Simulation summary

Task: estimate the ωB97M-V//r²SCAN+rVV10 result for the reaction GeH4 → GeH3* + H* (opening one of the surface's Si-Si bonds) on Cl-passivated Si(100)-2×1 with each dimer atom bonded to one Cl (simulation cell cross-section 1.18 nm²) (remark: not checked against measurements).
Answer: reaction energy (from the separated reactants to the adsorbed products) 0.28 eV

Q: What does r²SCAN+rVV10//rev-vdW-DF2 give for the reaction Mo(CH2CHCH2)* + O* → Mo(CH2CCH2)* + OH* on Mo(321) (remark: this method puts whole depositions too far uphill)?
A: The reaction energy (each species adsorbed separately) is 0.66 eV.

Task: estimate the rev-vdW-DF2 result for RuH(PF3)* dissociation into RuH* and PF3* on Ru(0001) (remark: this method puts whole depositions too far uphill; a bond is so stretched that an adsorbate may be little more than its pieces; a ligand is bound by another atom than usual).
Answer: reaction energy (each species adsorbed separately) 0.02 eV

Task: estimate the r²SCAN+rVV10 result for the reaction O-H* + Mo(C6H6)2 → O-Mo(C6H6)(C6H6·H)* on OH-terminated amorphous Ta2O5 (4.7 OH nm⁻²) (simulation cell cross-section 1.27 nm²) (remark: not checked against measurements; a structure isn't fully relaxed; one patch of a glass that a learned potential made; the slab has a lower form).
Answer: reaction energy (from the separated reactants to the adsorbed products) -1.23 eV

Q: What does optB88-vdW//rev-vdW-DF2 give for SiCl2F(ads) → SiClF(ads) + Cl(ads) on NiSi(010) (Ni/Si termination, b < a < c) (remark: not checked against measurements)?
A: The reaction energy (each species adsorbed separately) is -0.59 eV.

Q: What does optB88-vdW//rev-vdW-DF2 give for scission of surface-bound CHCC into surface-bound CHC and a carbon adatom on Ir(211) (remark: not checked against measurements)?
A: The reaction energy (each species adsorbed separately) is -0.66 eV.

Q: What does rev-vdW-DF2//r²SCAN+rVV10 give for the etch step *WO + *O → WO2(g) (the W is an adatom, and takes O from the terrace) on W(110) with a terrace O density of 0.9 per nm² (1.13 nm^2 surface supercell) (remark: not checked against measurements)?
A: The reaction energy (to the separated products) is 5.94 eV, the reaction energy (to the adsorbed products, before desorption) is -0.02 eV, the desorption energy of the gaseous product is 5.96 eV, the reaction energy (to the adsorbed product in its lowest form found) is -0.45 eV and the desorption energy of the gaseous product (from its lowest adsorbed form found) is 6.39 eV.

Task: estimate the optB88-vdW//rev-vdW-DF2 result for the reaction Ti(CH3CH(CH3)O)2(NH2)* → Ti(CH3CH(CH3)O)(NH2)* + CH3CH(CH3)O* on N/Ti-terminated TiN(100) (remark: this method puts whole depositions too far uphill).
Answer: reaction energy (each species adsorbed separately) 0.90 eV

Task: estimate the r²SCAN+rVV10//rev-vdW-DF2 result for the reaction AlCpI* → Al(Cp)* + I* on Al-terminated γ-TiAl(110) (remark: this method puts whole depositions too far uphill; the slab's lower magnetic state isn't used).
Answer: reaction energy (each species adsorbed separately) 0.03 eV

Task: estimate the ωB97M-V//r²SCAN+rVV10 result for the reaction Ru(C6H6)(chd) → Ru(C6H6)* + chd (with further changes of bonds; Ru(C6H6)(chd) = (benzene)(1,3-cyclohexadiene)ruthenium) on OH-terminated amorphous SiO2 (4.1 OH nm⁻²) (simulation cell cross-section 1.45 nm²) (remark: not checked against measurements; one patch of a glass that a learned potential made; other bonds change too; the slab has a lower form).
Answer: reaction energy (from the separated reactants to the separated products) 1.24 eV

Q: What does RPBE//rev-vdW-DF2 give for the decomposition of surface-bound SiHCl3 to surface-bound SiCl3 and hydrogen adatom on Rh(111) (remark: not checked against measurements)?
A: The reaction energy (each species adsorbed separately) is -1.54 eV.

Q: What does r²SCAN+rVV10//rev-vdW-DF2 give for the step Ir(CH2CHCH2)* + H* → Ir* + CH3CHCH2* on the Al/Ir-terminated IrAl(110) surface (remark: this method puts whole depositions too far uphill)?
A: The reaction energy (each species adsorbed separately) is 0.93 eV.

Task: estimate the optB88-vdW//r²SCAN+rVV10 result for the reaction Hf(OtBu)4 → Hf(OtBu)3* + OtBu* (Hf(OtBu)4 = tetrakis(tert-butoxo)hafnium) on amorphous MoO3 with 4.1 OH per nm² (a model of molybdenum's native oxide) (1.46 nm² cell) (remark: not checked against measurements; one patch of a glass that a learned potential made).
Answer: reaction energy (from the separated reactants to the adsorbed products) -2.20 eV

Task: estimate the rev-vdW-DF2//r²SCAN+rVV10 result for the etch step (*N)2SiF2 + MeOH(g) → (*N)SiF2(OCH3) + *NH (MeOH breaking the Si-N back bond; once the site has reacted with 1 HF; the site also has a dative bond to *NH2) on β-Si3N4(0001) with 6.0 × 10¹⁴ NH2/cm² and 6.0 × 10¹⁴ NH/cm² (supercell cross-section 1.50 nm²) (remark: not checked against measurements; other bonds change too).
Answer: reaction energy (from the separated reactants to the product) -1.01 eV and reaction energy (from the separated reactants to the product, at the best site found) -1.01 eV

Q: What does rev-vdW-DF2//r²SCAN+rVV10 give for the reaction Ru(tmm)(CO)3 → Ru(tmm)(CO)2* + CO* (Ru(tmm)(CO)3 = tricarbonyl(trimethylenemethane)ruthenium) at a full inhibitor layer of trimethoxy(propyl)silane (bound by Si(nPr)(OMe)3 → SiC5H13O2* + CH3O*; 1.3 per nm²) on bare C54-phase TiSi2(001) (simulation cell cross-section 1.57 nm²) (remark: not checked against measurements; the inhibitors move aside, over an unknown barrier; the slab has a lower form)?
A: The reaction energy (from the separated reactants to the adsorbed products) is -1.14 eV.

Q: What does r²SCAN+rVV10//rev-vdW-DF2 give for the reaction cyclo[CCHCHCHCHCH]* → cyclo[CCCHCHCHCH]* + H* on Si-terminated TiSi(210) (axes b < c < a) (remark: not checked against measurements)?
A: The reaction energy (each species adsorbed separately) is 0.41 eV.